Crystal & Case & Theory & Co–OH bond length [angstrom] \\
\hline
aqueous [Co(OH)4]²⁻ & tetrahedral, quartet & B3LYP-D4/C-PCM with no outer waters & 1.998 \\